Simulation summary

## a 4-atom Co cluster on bare RuO2(110), lowest form found, unreacted with the surface
r2SCAN+rVV10 results
remark: this method missed its lab check; rests on an intact structure that is metastable against reacting with the surface; the slab's magnetism may be an artefact
detachment energy of one atom to an isolated adatom: 0.94 eV
fragmentation energy, N → 2 + 2 atoms, both fragments adsorbed: 1.32 eV

## a 4-atom Al cluster on bare Ge(100), with buckled dimers (p(2×2)), lowest form found, unreacted with the surface
rev-vdW-DF2 results
remark: the same calculation in r2SCAN+rVV10 missed its lab check; may include a change of the surface itself
detachment energy of one atom to an isolated adatom: 0.33 eV

## 5-atom molybdenum cluster on the (0001) surface of titanium, putative global minimum, unreacted with the surface
GGA-PBEsol results
remark: the same calculation in r2SCAN+rVV10 missed its lab check; includes a change of the slab's own moment; rests on an intact structure that is metastable against reacting with the surface; the program warned about an electronic state; the slab's magnetism may be an artefact
detachment energy of one atom to an isolated adatom: 0.77 eV

## 6-atom rhodium cluster supported on fluorinated α-Al$_2$O$_3$(0001) at a bridging fluorine coverage of 15.3 nm⁻², putative global minimum, unreacted with the surface
GGA-PBEsol results
remark: the same calculation in r2SCAN+rVV10 missed its lab check; the program warned about an electronic state; its magnetic state differs between methods
detachment energy of one atom to an isolated adatom: 4.49 eV

## cluster of 4 Fe atoms on the clean Ti termination of TiN(111), putative global minimum, unreacted with the surface
RPBE results
remark: the same calculation in r2SCAN+rVV10 missed its lab check; the program warned about an electronic state; the slab's magnetism may be an artefact; its magnetic state differs between methods
detachment energy of one atom to an isolated adatom: 0.36 eV

## gold cluster containing 3 atoms on alpha-cristobalite SiO$_2$(101), single silanol density 4.9 per nm², putative global minimum, unreacted with the surface
rev-vdW-DF2 results
remark: the same calculation in r2SCAN+rVV10 missed its lab check; may include a change of the surface itself
detachment energy of one atom to an isolated adatom: 0.99 eV

## Rh_3 cluster on the clean α-MoO$_3$(010) surface, putative global minimum, unreacted with the surface
GGA-PBEsol results
remark: the same calculation in r2SCAN+rVV10 missed its lab check; an atom lies within the surface
detachment energy of one atom to an isolated adatom: 0.56 eV

## cluster of 4 W atoms on Si(111) with each top Si atom bonded to one CH$_3$, putative global minimum, unreacted with the surface
r2SCAN+rVV10 results
remark: this method missed its lab check; may include a change of the surface itself; rests on an intact structure that is metastable against reacting with the surface; the program warned about an electronic state
detachment energy of one atom to an isolated adatom: 5.15 eV

## Rh_3 cluster supported on a MoTe$_2$ monolayer, putative global minimum, unreacted with the surface
rev-vdW-DF2 results
remark: the same calculation in r2SCAN+rVV10 missed its lab check; an atom lies within the surface; rests on an intact structure that is metastable against reacting with the surface
detachment energy of one atom to an isolated adatom: -0.31 eV

## Mn_5 cluster supported on a MoS$_2$ monolayer, putative global minimum, unreacted with the surface
GGA-PBEsol results
remark: the same calculation in r2SCAN+rVV10 missed its lab check; rests on an intact structure that is metastable against reacting with the surface
detachment energy of one atom to an isolated adatom: 1.70 eV
fragmentation energy, N → 3 + 2 atoms, both fragments adsorbed: 1.59 eV

## 4-atom nickel cluster adsorbed on θ-TaN(0001) whose next N sites are all filled by NH, putative global minimum, unreacted with the surface
RPBE results
remark: the same calculation in r2SCAN+rVV10 missed its lab check; a much lower form may have been missed; rests on an intact structure that is metastable against reacting with the surface; an idealized termination
detachment energy of one atom to an isolated adatom: 1.00 eV

## Au_6 cluster supported on a WS$_2$ monolayer, putative global minimum, unreacted with the surface
GGA-PBEsol results
remark: the same calculation in r2SCAN+rVV10 missed its lab check; the program warned about an electronic state
detachment energy of one atom to an isolated adatom: 2.52 eV

## Ti_4 cluster supported on a WSe$_2$ monolayer, putative global minimum, unreacted with the surface
rev-vdW-DF2 results
remark: the same calculation in r2SCAN+rVV10 missed its lab check; rests on an intact structure that is metastable against reacting with the surface
detachment energy of one atom to an isolated adatom: 1.70 eV

## cluster of 6 Ta atoms on the bare TiC(100) surface, putative global minimum, unreacted with the surface
r2SCAN+rVV10 results
remark: this method missed its lab check; a larger cell may hold a lower, longer shape; rests on an intact structure that is metastable against reacting with the surface; the program warned about an electronic state
detachment energy of one atom to an isolated adatom: 1.94 eV
fragmentation energy, N → 3 + 3 atoms, both fragments adsorbed: 2.87 eV

## 6-atom iridium cluster on the (0001) surface of cobalt, putative global minimum, unreacted with the surface
r2SCAN+rVV10 results
remark: this method missed its lab check; a larger cell may hold a lower, longer shape; rests on an intact structure that is metastable against reacting with the surface; the program warned about an electronic state
detachment energy of one atom to an isolated adatom: 1.47 eV

## Co_4 on Ru(0001)-(2×2)-O (0.25 ML, hcp sites), putative global minimum, unreacted with the surface
r2SCAN+rVV10 results
remark: this method missed its lab check; a larger cell may hold a lower, longer shape; rests on an intact structure that is metastable against reacting with the surface; the program warned about an electronic state; the slab's magnetism may be an artefact
detachment energy of one atom to an isolated adatom: 0.55 eV